Simulation summary

The (111̄) surface of ordered CdSiSb₀.₅P₁.₅ in #5 was studied in r²SCAN, where its surface energy σ equals 0.66 J/m^2.

Within r²SCAN, the (111) surface of Ca₁₂Be₁₇O₂₉ in #216 is found to have a surface energy σ of 0.89 J/m^2.

The (0001) surface of Sc₂V₄O₉ in #165 was studied in r²SCAN, where its surface energy σ equals 1.53 J/m^2.

The (110) surface of O-phase Ti₂NbAl was studied in r²SCAN, where its surface energy σ equals 2.09 J/m^2.

The (111) surface of HfCuSi₂ in #129 was studied in r²SCAN, where its surface energy σ equals 1.65 J/m^2.

Within r²SCAN, the (10-14) surface of CaC2O2N2 in R3c is found to have a surface energy σ of 0.47 J/m^2.

Within r²SCAN, the (102) surface of Ti₄Ni₂As₃ in #38 (spin polarization neglected) is found to have a surface energy σ of 1.60 J/m^2.

Within r²SCAN, the (213̄0) surface of ω-Zr is found to have a surface energy σ of 1.96 J/m^2. Measurements on Zr (α (hcp), P63/mmc) find a mean surface energy of 1.9 J/m².